{"compound": "rutile SnO2", "space_group": "P42/mnm", "system": "F on O's site next to a vacancy of Sn", "method": "r2SCAN", "remark": "F_O–v_Sn can rearrange into a lower defect", "metastable transition level ε(−/2−) measured from the VBM [eV]": 0.93}
{"compound": "As2 Ga1 In1", "system": "interstitial Cl diffusion, ordered zinc-blende, charge state +1", "method": "RPA+ on r2SCAN's orbitals", "remark": "not checked against measurements", "migration energy barrier Em within the (0 0 1) plane [eV]": 1.18}
{"compound": "(001) Ga1 Hf2 Sb3 surface", "space_group": "P-4m2", "system": "Sb termination above Hf", "method": "r2SCAN", "surface energy per unit area [J/m²]": 0.83}
{"compound": "(102) Ag1 Pd1 Sc2 surface", "space_group": "P4/mmm", "system": "Ag1 Pd1 Sc2 termination above Ag1 Pd1 Sc2", "method": "r2SCAN", "Δz of surface Sc (positive away from the slab center) [Å]": 0.02, "Δz of surface Pd (positive away from the slab center) [Å]": -0.37, "Δz of surface Ag (positive away from the slab center) [Å]": -0.04}
{"compound": "corundum (Al2O3)", "system": "Va_{Al}–Si_{Al} complex", "method": "HSE06", "remark": "Si_Al–v_Al can rearrange into a lower defect; v_Al can rearrange into a lower defect", "Eb (energy cost of separating the pair) for Fermi energy at mid-gap [eV]": 1.62, "Eb (energy cost of separating the pair) for neutral pair from neutral constituents [eV]": 7.20}
{"compound": "I3 Pt1", "space_group": "C2/c", "system": "Se_{I}, at (0.14, 0.1, 0.12), Wyckoff 8f", "method": "DD-RSH-CAM", "acceptor ionization energy (0/−) [eV]": 0.65, "transition level ε(0/−) measured down from the CBM [eV]": 0.32}
{"compound": "(010) Hg1 Te2 Zn1 surface", "space_group": "Pmc21", "system": "HgTe termination above Zn", "method": "r2SCAN+rVV10", "isotropic surface stress f (tensile positive) [N/m]": 0.3}
{"compound": "(101) Co3 La2 Ni1 P4 surface", "space_group": "P-4m2", "system": "2 La termination above NiP", "method": "r2SCAN", "work function Φ [eV]": 1.94}
{"compound": "B24 C1 Mg2", "space_group": "P-4n2", "system": "H_{i}", "method": "HSE06", "transition level ε(+/0) measured from the VBM [eV]": 2.35, "donor ionization energy (+/0) [eV]": 1.04, "acceptor ionization energy (0/−) [eV]": 2.72, "transition level ε(0/−) measured down from the CBM [eV]": 0.67}
{"compound": "cubic GaAs", "system": "Cu_{Ga}–C_{As} complex", "method": "r2SCAN", "transition level ε(−/2−) measured from the VBM [eV]": 0.34, "transition level ε(2−/3−) measured from the VBM [eV]": 0.69}
{"compound": "K2Ru(SO4)2·6H2O", "space_group": "P21/c", "system": "neutral Va_{O}, 4e site (0.32, 0.57, 0.51), under O-rich conditions", "method": "r2SCAN", "ΔEf [eV]": 2.74}
{"compound": "Br1 N1 U1", "space_group": "P4/nmm", "system": "neutral Va_{N}, N-rich conditions", "method": "r2SCAN+rVV10", "ΔEf [eV]": 3.67}
{"compound": "Hf3TiO8", "space_group": "P-1", "system": "Gd on Hf's site, site 2i at 0.22 0.29 0.48", "method": "r2SCAN with HSE06 band edges", "unpaired electron count excluding 4f shells at charge 0": 1, "unpaired electron count excluding 4f shells at charge -1": 0.00}
{"compound": "Cu1 In1 O8 W2", "space_group": "C2/c", "system": "Va_{W}", "method": "r2SCAN with HSE06 band edges", "remark": "further charges may be stable", "transition level ε(5−/6−) measured from the VBM [eV]": 1.64, "transition level ε(5−/6−) measured down from the CBM [eV]": 0.05}
{"compound": "(100) Ba1 O4 Sr3 surface", "space_group": "Pm-3m", "system": "Sr2O2 termination above BaSrO2, from the bulk band edges", "method": "HSE06", "ionization potential (IP) [eV]": 4.18}
{"compound": "(110) Ga1 Hf1 Ir1 Ru1 surface", "space_group": "F-43m", "system": "Ga1 Hf1 Ir1 Ru1 termination above Ga1 Hf1 Ir1 Ru1", "method": "r2SCAN", "work function Φ [eV]": 4.45}
{"compound": "Ge0.238Ti0.762O2", "space_group": "P42/mnm", "system": "randomly substituted solid solution", "method": "r2SCAN", "E_form [eV/atom]": -2.94}
{"compound": "monoclinic Ga2S3", "system": "Cr_{Ga}, 4a site, fractional coordinates 0.16, 0.4, 0.49, growth limit where the defect forms most readily", "method": "r2SCAN with HSE06 band edges", "defect formation energy with EF halfway between the VBM and CBM [eV]": 1.55}
{"compound": "PdSSe", "space_group": "Pbca", "system": "randomly substituted solid solution", "method": "r2SCAN+rVV10", "V/N [Å³ per atom]": 20.6}
{"compound": "(100) I3 La3 Pb1 surface", "space_group": "I4132", "system": "LaI termination above PbLaI", "method": "r2SCAN+rVV10", "surface energy per unit area [J/m²]": 0.48}
{"compound": "N10 Si7 Sr1", "space_group": "Pc", "system": "hole self-trapping", "method": "r2SCAN", "trapping energy [eV]": 0.60, "height of the level above the top of the valence band [eV]": 1.67, "lattice distortion energy [eV]": 1.07}
{"compound": "Pt1 Sb1 Tb1", "space_group": "F-43m", "system": "Sn_{Sb}", "method": "r2SCAN with HSE06 band edges", "remark": "4f levels left out", "acceptor ionization energy (0/−) [eV]": 0.01, "transition level ε(0/−) measured down from the CBM [eV]": 0.80}
{"compound": "O4 Si1 Ti1", "space_group": "F-43m", "system": "Al_{Si}", "method": "r2SCAN with HSE06 band edges", "remark": "further charges may be stable", "spectral width of the emission at T = 300 K (e⁻ capture, initial q = 0) [eV]": 0.76}
{"compound": "Ni2Ge", "space_group": "Pnma", "system": "(001) surface, ending in Ni over Ge", "method": "r2SCAN", "surface energy per unit area [J/m²]": 1.81}